First-principles data

Nb2V4C3S3 (C2/c, no. 15)
functional: r2SCAN
occupation n_3p per S atom: 4.6
DOS-weighted average of E − EF over occupied S 3p states: -5.41 eV

Ti3MoAl (Cmcm, no. 63)
functional: r2SCAN
width of the hyperbolic frequency range: 0.00 eV
average interband dielectric loss factor ε″ over the 800–2500 nm band: 51

Sc8C4O (R-3m)
functional: r2SCAN
L*: 67
CIE 1976 a* coordinate: 5
CIELAB yellow-blue coordinate b*: 6
CIELAB chroma C*: 7

Sr3Au4Al4 (I-43m, no. 217)
functional: r2SCAN
⟨V_Bader⟩(Sr): 20.3 Å3
⟨V_Bader⟩(Au): 39.4 Å3
⟨V_Bader⟩(Al): 9.8 Å3

BiGaO3 (R-3, no. 148)
functional: HSE06
computed minimum direct band gap: 4.23 eV
computed energy gap including spin-orbit interaction: 4.03 eV
computed spin-orbit-corrected direct band-gap energy: 4.09 eV

La2HfO5 (C2/c, no. 15)
functional: r2SCAN
E_hull: 49 meV atom⁻¹
crystal binding energy relative to isolated atoms: 7.30 eV/atom
theoretical density: 7.31 g/cm³
SOC-corrected formation energy: -3.746 eV/atom

SrP2TeO8 (P21/c, no. 14)
functional: r2SCAN
band gap pressure coefficient: 2.9 meV/GPa
computed ∂Eg/∂(ln V): -0.19 eV
computed aV (lowest direct gap): -0.19 eV
bulk modulus under hydrostatic loading: 64.0 GPa

Tl6IBr5 (C2/m, no. 12)
functional: HSE06
computed minimum direct band gap: 2.66 eV
computed energy gap including spin-orbit interaction: 2.39 eV
computed spin-orbit-corrected direct band-gap energy: 2.39 eV

Rb2AcPuO6 (Fm-3m, no. 225)
functional: r2SCAN+U
abs(m_spin) on Pu (SOC): 1.17 μB

V4CrRu5 (P4/mmm, no. 123)
functional: r2SCAN
DOS at EF: 0.82 per eV per atom

Sr2ZnTeO6 (C2/m, no. 12)
functional: r2SCAN
electron effective mass along b: 0.34 m0
effective electron mass at 20° to the a* axis: 0.38 m0
electron effective mass me* at 20° from c: 0.39 m0

Sc3CoNi2 (P4/mmm, no. 123)
functional: r2SCAN
enthalpy of formation: -0.42 eV/atom

Hf2MnCo6 (Fmmm, no. 69)
functional: r2SCAN
resistivity–mean free path product along the worst axis: 26.8 ×10⁻¹⁶ Ω m²
spin polarization of the current: 58 %

Zr4GeSi3 (Pm)
functional: r2SCAN
unscreened intraband plasma energy: 2.66 eV
lowest plasmon energy ħω_pl: 18.00 eV
opaque-surface solar absorptance α_sol: 46 %
visible transmittance T_vis at a film thickness of 10 nm: 28 %
width of the hyperbolic frequency range: 0.00 eV
average interband dielectric loss factor ε″ over the 800–2500 nm band: 40

NiPdZn2 (P4/mmm, no. 123)
functional: r2SCAN
real part of the dielectric function at 633 nm: -7.1
imaginary part of the relative permittivity at 633 nm: 15

ZnFeSi2O6 (C2/c, no. 15)
functional: r2SCAN+U
conduction-band effective mass at 11° from the normal to the (001) plane: 0.43 m0
electron effective mass along b: 0.48 m0
me* (11° from [100]): 0.52 m0

BaZnInGa2 (Imm2, no. 44)
functional: r2SCAN
optical reflectivity R at 450 nm: 59 %
optical reflectivity R at 550 nm: 55 %
optical reflectivity R at 633 nm: 59 %
optical reflectivity R at 650 nm: 60 %

Rb3Sc2InS6 (C2/m, no. 12)
functional: r2SCAN with spin–orbit coupling
valence-band spin splitting Δv: 0.00 meV
α (VB spin splitting): 0.00 eV Å
spin splitting ΔCB: 0.00 meV
spin-splitting coefficient α for conduction electrons: 0.00 eV Å

Sc3GeTe2 (C2/c, no. 15)
functional: r2SCAN
N(EF) with SOC: 0.40 per eV per atom

Sn3As2S6 (P-3, no. 147)
functional: r2SCAN+rVV10
average Sn Bader charge: 1.12 e
average As Bader charge: 0.79 e
average S Bader charge: -0.82 e

Pd3PtAg2 (P21/m, no. 11)
functional: r2SCAN
average Pd Bader charge: -0.03 e
average Pt Bader charge: -0.26 e
average Ag Bader charge: 0.18 e

CaY2S4 (Pnma, no. 62)
functional: r2SCAN
B/G: 2.04
longitudinal acoustic velocity: 5.64 km/s
speed of sound (transverse waves): 3.07 km/s
Debye velocity: 3.42 km/s
Debye temperature (ΘD): 355 K
κph,min: 0.79 W/mK

Sc2Ru5AlSi2 (P4/mbm, no. 127)
functional: r2SCAN
real part of the dielectric function at 633 nm: 11
imaginary part of the relative permittivity at 633 nm: 14

MnFe3Rh4 (P4/mmm, no. 123)
functional: r2SCAN
interband ε2 at 0.5 eV: 6.6
interband ε2 at 0.75 eV: 15
interband ε2 at 1 eV: 22
interband ε2 at 1.25 eV: 23
interband ε2 at 1.5 eV: 27
interband ε2 at 2 eV: 31

MnUSe3 (Cmcm)
functional: r2SCAN
bulk modulus K: 72 GPa

Sr2Ca2Mg (I4/mmm, no. 139)
functional: r2SCAN
main component Vzz of the EFG tensor at Sr: -0.47 ×10²¹ V/m²
EFG asymmetry parameter η at the Sr site: 0.00
absolute value of the nuclear quadrupole coupling constant of strontium: 3.43 MHz
highest Sr NQR frequency: 0.572 MHz
main component Vzz of the EFG tensor at Ca: 0.05 ×10²¹ V/m²
EFG asymmetry parameter η at the Ca site: 0.00

YSc2In9 (P4/mmm, no. 123)
functional: r2SCAN
volume-normalised absorption cross-section of a small spherical particle in water over 400–700 nm: 14 μm²/μm³
volume-normalised absorption cross-section of a small spherical particle in water over 700–1350 nm: 3.4 μm²/μm³

KMgVF6 (Imma, no. 74)
functional: r2SCAN+U shifted to the HSE06 gap
long-wavelength index of refraction: 1.40
clamped-ion dielectric permittivity ε(∞): 1.97
refractive index at 589 nm: 1.41
long-wavelength refractive-index anisotropy: 0.024
Δn(589 nm): 0.025
Abbe number: 77

Sr4Mg3Rh2 (C2/m)
functional: r2SCAN
shortest Mg–Rh bond length: 2.68 Å
shortest Sr–Rh bond length: 3.06 Å

MnPtCuZn (F-43m, no. 216)
functional: r2SCAN
volume-normalised absorption cross-section of a small spherical particle in water over 400–700 nm: 14 μm²/μm³
volume-normalised absorption cross-section of a small spherical particle in water over 700–1350 nm: 4.8 μm²/μm³

Ba13Ca2 (P-1)
functional: r2SCAN
elastic stiffness constant C24: -1.2 GPa
elastic stiffness constant C25: 1.1 GPa
elastic stiffness constant C26: 2.5 GPa
elastic stiffness constant C34: 0.4 GPa
elastic stiffness constant C35: -3.4 GPa
elastic stiffness constant C36: -0.3 GPa

InTiTe2 (P-3m1, no. 164)
functional: r2SCAN+rVV10
average interband dielectric loss factor ε″ over the 800–2500 nm band: 12